DFT results

We ran harmonic transition-state theory on r2SCAN+rVV10//rev-vdW-DF2 on the reaction RuO4* → RuO3* + O* on Ru(0001) precovered with 5.9 NH per nm² (1.02 nm² cell) (remark: the same calculation in rev-vdW-DF2 missed its lab check on clean surfaces' barriers; may be too fast, as any rise to the separated fragments isn't counted) and found that its log10 of the reactive uptake coefficient at 300 °C, excluding site blocking by the layer is 0.0.
When NH₃* → NH₂* + H* on Mo(110) precovered with 1.7 C₆H₆/nm² (lateral cell area: 1.75 nm²) is calculated with harmonic transition-state theory on optB88-vdW//rev-vdW-DF2 (remark: the same calculation in rev-vdW-DF2 missed its lab check on clean surfaces' barriers; any barrier to entering the layer is left out), the log10 of the reactive uptake coefficient at 300 °C, excluding site blocking by the layer is -0.9.
We ran harmonic transition-state theory on r2SCAN+rVV10//rev-vdW-DF2 on bond scission in MoOBr₄* yielding MoBr₄* + O* on hexagonal MoSi₂(10-11) terminated by Si atoms (remark: the same calculation in rev-vdW-DF2 missed its lab check on barriers; only an estimate, as no saddle converged; further bonds break past the saddle) and found that its log10 of the reaction probability per gas-surface collision at 300 °C is 0.0.
We ran harmonic transition-state theory on r2SCAN+rVV10//rev-vdW-DF2 on bond scission in HCOOH* to give HCO* and OH* on Rh(111) with a pre-existing CH₂CHCH₂ adlayer of density 3.0 nm⁻² (lateral cell area: 1.01 nm²) (remark: the same calculation in rev-vdW-DF2 missed its lab check on clean surfaces' barriers; any barrier to entering the layer is left out; the slab's lower magnetic state isn't used) and found that its log10 of the reactive uptake coefficient at 300 °C, excluding site blocking by the layer is -0.1.